First-principles data

NbWTe4 in Cm, monoclinic, atomically thin sheet, layer count 1 by DFT-LDA -> density of electronic states g(E) within roughly 0.2 eV on either side of the Fermi level 0.725 states/eV per atom
La2Pt3InSi4 in P-4m2, tetragonal, neutral platinum vacancy (V_Pt) (5-fold site), 30-atom supercell by r2SCAN+D3(BJ) -> density of electronic states g(E) within roughly 0.4 eV on either side of the Fermi level 0.334 states/eV per atom